Calculated properties

r2SCAN+rVV10 on r2SCAN geometries run on IrAl3 (P63/mmc), cleavage on the (10-10) plane, Na3As-type structure, a cut that shares one atomic plane's atoms between the two sides, with Al outermost on both sides (remark: not checked against measurements; this cut was chosen for its relaxed work, and a flat one may break fewer bonds) finished: rigid decohesion energy (sum over both surfaces, no relaxation) = 3.04 J m⁻², maximum traction under rigid separation (estimated at the r2SCAN peak-traction opening) = 21.4 GPa
HSE06 on r2SCAN geometries run on an extra Mo atom in amorphous Al3O3N, Fermi level at mid-gap (remark: not checked against measurements; a learned potential made the glass; a higher charge may be more stable) finished: preferred charge state = 2 e